First-principles data

1. interstitial O near the interface of amorphous HfO2 on amorphous In3GaZn2O8, 1.0 Å into the amorphous HfO2 from interface 1, bonded to 2 Hf + 1 O + 1 Zn at charge +2, bonded to 1 Hf + 1 In + 1 Zn at charge -2: HISS (remark: one site in one model; shallow levels aren't counted; includes a wider rearrangement of the stack; the defect moves or rebonds away from this site) stable charge with the Fermi level at the VBM of amorphous In3GaZn2O8 2 e, stable charge with the Fermi level at the CBM of amorphous In3GaZn2O8 -2 e